With LAK ΔSCF on r²SCAN geometries, we obtain for an O atom (neighbours Ga at 1.98 Å (which has 6 O), Ga at 1.99 Å (4 O), In at 2.26 Å (5 O), In at 2.47 Å (5 O); 2.49 Å from the defect) at an O vacancy holding one H (charge -1; as H on metal; the missing O was bonded to 1 In, 1 Ga and 2 Zn; nearest metals Ga at 1.9 Å, In at 2.2 Å, Zn at 2.2 Å, Zn at 2.7 Å and Zn at 3.6 Å) in amorphous InGaZnO4 (cooled at 270 K/ps) (remark: not checked against measurements; a learned potential made the glass; it may ionize in a larger cell; metals trap two of the electrons, and in HSE06 such forms are almost never as stable as charge +1; without the cell's charged background, about 0.2 eV higher per unit of positive charge) a ΔBE(O 1s) relative to the O mean in the defect-free film of -0.40 eV.